Within r2SCAN, MnAgAuZn (F-43m) is found to have a real part of the dielectric function at 633 nm of -13 and an imaginary part of the dielectric function at 633 nm of 4.9. Within r2SCAN, V₆WMo₂ (No. 69) is found to have a real part of the dielectric function at 633 nm of -1.1 and an imaginary part of the dielectric function at 633 nm of 26. Within r2SCAN+rVV10, NaAg₅Cl₈ (No. 82) is found to have a real part of the dielectric function at 633 nm of 1.5 and an imaginary part of the dielectric function at 633 nm of 0.92. Y₃Cu₂Sn₄ (No. 12) was studied in r2SCAN, where its real part of the dielectric function at 633 nm equals 4.8 and its imaginary part of the dielectric function at 633 nm equals 22. CaRu₄P₃ (No. 123) was studied in r2SCAN, where its real part of the dielectric function at 633 nm equals 0.72 and its imaginary part of the dielectric function at 633 nm equals 10. La₂RuCu (No. 225) was studied in r2SCAN, where its real part of the dielectric function at 633 nm equals -0.49 and its imaginary part of the dielectric function at 633 nm equals 24. BaYMg₆ (No. 187) was studied in r2SCAN, where its real part of the dielectric function at 633 nm equals -15 and its imaginary part of the dielectric function at 633 nm equals 14. Within r2SCAN, PdCrO₄ (No. 109) is found to have a real part of the dielectric function at 633 nm of 6.5 and an imaginary part of the dielectric function at 633 nm of 7.7. Within r2SCAN+rVV10, NbS₂ (No. 166) is found to have a real part of the dielectric function at 633 nm of -0.71 and an imaginary part of the dielectric function at 633 nm of 6.1. La4BCl4 (C2/m) was studied in r2SCAN+rVV10, where its real part of the dielectric function at 633 nm equals 1.2 and its imaginary part of the dielectric function at 633 nm equals 5.7. ZrSiAs (No. 62) was studied in r2SCAN, where its real part of the dielectric function at 633 nm equals 15 and its imaginary part of the dielectric function at 633 nm equals 15. Within r2SCAN, ScMg₃Ni₄ (No. 123) is found to have a real part of the dielectric function at 633 nm of -7.2 and an imaginary part of the dielectric function at 633 nm of 13.